compound; space group; case; method; reciprocal of the direction-averaged inverse hole effective mass [m_0]; total energy per atom referenced to zero strain [meV per atom]; ⟨σ_∥⟩ (tension positive) [GPa]
MgScGaO4; R3m; +3% biaxial strain in the (0001) plane; r²SCAN; 1.390; 17.12; 7.952